First-principles data

With HSE06+D3(BJ), we obtain for Mo3S2Se3Te (space group Cm, No. 8) a calculated smallest valence-to-conduction band gap at the same k-point of 1.770 eV and a harmonic mean of the directional hole effective masses of 0.854 m0. Calculations on a 2D form of Ga2SeS (space group R3m, No. 160) (4-layer stack) with rev-vdW-DF2 yield a calculated smallest valence-to-conduction band gap at the same k-point of 1.048 eV. With rVV10, we obtain for a 2D form of AsSe2 (space group C2/m, No. 12) (2-layer stack) a calculated smallest valence-to-conduction band gap at the same k-point of 0.907 eV. Calculations on a 2D form of Pd3PtSe8 (space group C2/m, No. 12) (number of layers: 1) with HSE06+D3(BJ) yield a calculated smallest valence-to-conduction band gap at the same k-point of 1.623 eV. With HSE, we obtain for Al2GeTe (space group I-42d, No. 122) a calculated smallest valence-to-conduction band gap at the same k-point of 1.638 eV and a harmonic mean of the directional hole effective masses of 0.228 m0. With LDA (VWN), we obtain for Fr3OI (space group P6_3/mmc, No. 194) a calculated smallest valence-to-conduction band gap at the same k-point of 1.149 eV. With HSE, we obtain for NbNaKOF5 (space group P4/nmm, No. 129) a calculated smallest valence-to-conduction band gap at the same k-point of 6.467 eV. With HSEsol, we obtain for a zinc metagermanate(001) slab (space group Pnma, No. 62) (slab thickness = 7.5 Å) a calculated smallest valence-to-conduction band gap at the same k-point of 3.125 eV.